Crystal & Space group & System & Method & Result \\
\hline
BeCuInSe3 & Cm & on the lattice of BeCuGaSe3 & r2SCAN & mean NN distance 2.266 angstrom; average of the 4 shortest interatomic distances from the In site 2.551 angstrom \\
monoclinic KInS & #11 & +3% biaxial strain in (001), no Poisson relaxation & r2SCAN & mean NN distance 2.849 angstrom; shortest bond length from In to its first coordination sphere 2.641 angstrom; longest In–neighbour distance in the first coordination sphere 2.925 angstrom \\